Simulation summary

r2SCAN meta-GGA gives A15 PdV3(1 0 0) surface an adsorption energy of whole H2S in r2SCAN of -1.25 eV.